DFT results

Task: estimate the r2SCAN result for the Be_{Ga}–B_{Ga} complex in hexagonal GaN (charge 0, Cs symmetry, local vibrational mode: the 8th highest of 11, in a phonon gap).
Answer: share of the mode's kinetic energy (on the defect's B) 0.13, share of the mode's kinetic energy (on an N 1.65 Å from the defect's B) 0.13, share of the mode's kinetic energy (on an N 1.71 Å from the defect's Be) 0.12, share of the mode's kinetic energy (on an N 1.66 Å from the defect's B) 0.10, share of the mode's kinetic energy (on an N 1.60 Å from the defect's B) 0.09 and share of the mode's kinetic energy (on the defect's Be) 0.09

Q: What does r2SCAN give for the point defect P_{In} in zinc-blende InP (charge 0, C3v symmetry, local vibrational mode: the 6th highest of 6, in a phonon gap)?
A: The share of the mode's kinetic energy (on the defect's P) is 0.75, the share of the mode's kinetic energy (on a P 2.26 Å from the defect's P, the highest in share of 3 such) is 0.04, the share of the mode's kinetic energy (on a P 2.26 Å from the defect's P, the 2nd highest in share of 3 such) is 0.04, the share of the mode's kinetic energy (on a P 2.26 Å from the defect's P, the 3rd highest in share of 3 such) is 0.03 and the angle of the motion from a ⟨111⟩ direction (for the defect's P) is 1 degrees.